Simulation summary

formula & space group & case & functional & remark & result & experimental value \\
\hline
germanium dioxide & No. 9 & - & RPA@r2SCAN & - & formation energy -1.80 eV/atom & GeO2 (hexagonal, α-quartz type, P3121): formation enthalpy -132.3 kcal/mol (298 K) \\
LaCuPdAu & No. 47 & - & GGA-PBEsol & - & volume 19.1 Å³/atom & - \\
InGa3P2Sb2 & No. 6 & -3% uniaxial strain parallel to [100] & r²SCAN & - & density of states within about 0.2 eV of the Fermi level 0.031 states/eV per atom; energy relative to the unstrained cell 9.244 meV/atom; uniaxial stress, positive in tension -3.933 GPa & - \\
half-Heusler lithium zinc arsenide & - & - & PET-OMat-S (machine-learned potential) & - & mean lattice thermal conductivity at 300 K 5.286 W/(m K); mean lattice thermal conductivity at 300 K with a single isotope of each element 5.416 W/(m K) & - \\
Ca3Al2Te6 & No. 146 & biaxial ε_∥ = -2%, (0001) plane & vdW-DF3-opt2 & - & calculated band gap 1.19 eV & - \\
Ti4Co2Al3Ga3 & I4/mmm & - & r2SCAN+rVV10 & - & net magnetic moment 0.11 μB/atom & - \\
AlBN2 & Pmn21 & -1.5% biaxial strain in the (001) plane & r²SCAN & - & calculated band gap 4.94 eV & - \\
La3Au3Sb2AsH3 & No. 146 & - & GGA-PBEsol & - & shear modulus (Hill average) 44.98 GPa; Young's modulus (Hill average) 114.2 GPa; highest zone-centre vibration of the computed cell 1281 cm⁻¹; energy of mixing from LaAuAsH and LaAuSbH in the P3m1 structure 2.608 meV/atom; Poisson's ratio (Hill average) 0.269; longitudinal speed of sound in a polycrystal 3.883 km/s & - \\
Cd3Zn3S2Te4 & No. 8 & +1.5% (001) biaxial strain, out-of-plane dimension fixed & HSE & - & calculated smallest direct gap 1.026 eV; energy relative to the unstrained cell 4.322 meV/atom; mean in-plane stress, positive in tension 1.552 GPa & - \\
RhCu7 & P4/mmm & - & HSE & - & calculated band gap 0.00 eV & - \\
Ir2RhCu & No. 119 & cell parameters taken from Ir2RhPt & GGA-PBEsol & - & resistivity from phonons at 300 K (in the basal plane) 12.10 μΩ cm; resistivity from phonons at 300 K (along c) 37.51 μΩ cm; electron-phonon coupling constant λ 0.409; electrons' mean free path at 300 K 4.838 nm & - \\
CaRh3SnGe & No. 187 & - & OFR2 & doubtful & density of states within about 0.4 eV of the Fermi level 0.482 states/eV per atom & - \\
TiCo4Ge3 & No. 139 & - & PET-OMat-S (machine-learned potential) & without LO-TO splitting & highest zone-center phonon frequency 270 cm-1 & - \\
Ba2IrNiO6 & No. 225 & biaxial ε_∥ = +2%, (001) plane & HSE & without LO-TO splitting & highest zone-center phonon frequency 754 cm-1 & - \\
InAl3O6 & No. 8 & - & GGA-PBEsol & - & volume 10.6 Å³/atom & - \\
In2Ti2O7 & No. 12 & biaxial ε_∥ = -2%, (001) plane & MACE-MPA-0 (machine-learned potential) & without LO-TO splitting & highest zone-center phonon frequency 837 cm-1 & - \\